| Crystal | Space group | System | Method | Remark | Result |
|---|---|---|---|---|---|
| AuAg₅ | P6̄2m, no. 189 | - | SOGGA | - | DOS within ~0.4 eV of EF 0.284 states/eV per atom |
| ordered SrIn₁.₅Ga₀.₅O₄ | R3̄m, no. 166 | - | hybrid DFT (HSE06) | - | Debye temperature from elastic wave velocities 336.9 K |
| TaMnRuGa | F-43m | (110) surface, 8.5 Å film | DFT (r2SCAN) | - | net magnetic moment μ 0.46 μB per atom |
| ordered MoS₁.₅Se₀.₅ | R3m, no. 160 | neutral vacant molybdenum site (Va_Mo) (site 4 of 4), 36-atom cell, chemical potentials of the pure elements | r2SCAN+D3(BJ) | - | formation energy 6.00 eV |
| Ca₅Ge₃O₁₁ | P1̄, no. 2 | gallium atom occupying a germanium lattice site (Ga_Ge) (site 2 of 3), on 1 of 6 sublattice sites | hybrid DFT (HSE06) | - | calculated largest energy gap near the Fermi level 2.904 eV; calculated energy gap between occupied and unoccupied states 2.101 eV; total magnetic moment per cell 1 μ_B; largest local spin magnetic moment μ_spin 0.768 μ_B |
| Mg₃Ga(111) slab | Pm3̄m, no. 221 | d_slab = 12.4 Å | DFT (PBEsol) | - | work function 3.79 eV |
| MgY₂ScC | P4/mmm, no. 123 | neutral magnesium antisite on the yttrium site (Mg_Y), periodic cell with 40 atoms | WC | - | DOS within ~0.4 eV of EF 0.908 states/eV per atom |
| ordered Mg₀.₂₅Cd₀.₅Zn₀.₂₅O | Cm, no. 8 | aluminum atom occupying a magnesium lattice site (Al_Mg) (site 1 of 2), on 1 of 4 sublattice sites | rMS-RPBEl | doubtful: it includes the strain energy of another functional's geometry | energy of substitution -1.01 eV |